Simulation summary

According to PBE, the (001) surface of CsBSe3 (P21/c) (5.9 Å film) has a valence band maximum below the vacuum level of 4.52 eV. According to PBEsol, a (110) thin film of HgS (around 10 Å in thickness) has a valence band maximum below the vacuum level of 5.51 eV. At the PBE0@PBE level, the (110) surface of zinc-blende GaN (F-43m) (7.9 Å film) shows a valence band maximum below the vacuum level of 7.02 eV. When GaN (P63mc) is measured, the ionisation energy is 7.5 eV (p-type; sum of electron affinity and band gap). At the PBEsol level, the (001) face of monoclinic KSe2V (C2/c, No. 15) (film thickness 5.2 Å) shows a valence band maximum below the vacuum level of 3.96 eV. At the PBE level, a neutral Se(Hf) center in a sheet of ordered Hf0.75Ti0.25Se2 (cell size N_atoms = 36) shows a valence band maximum below the vacuum level of 5.52 eV. According to PBE+D3(BJ), a 2D slab of tetradymite-type Bi2Se2Te (2-layer-thick film) has a valence band maximum below the vacuum level of 5.48 eV. At the r²SCAN level, the (11-20) surface of wurtzite GaAs (P63mc) (10.2 Å film) shows a valence band maximum below the vacuum level of 5.36 eV. Experiment gives GaAs (F-43m) an ionisation energy of 5.56 eV. According to r2SCAN+D3(BJ), a 2D slab of orthorhombic O4Sn3Zn (Pmm2, No. 25) (2-layer-thick film) (remark: doubtful) has a valence band maximum below the vacuum level of 4.07 eV.